DFT results

Q: What does r²SCAN+D3(BJ) give for Bi₂S₂Te (No. 12)?
A: The shortest bond length from S to its first coordination sphere is 2.748 angstrom and the d_max from S to its first coordination shell is 2.749 angstrom.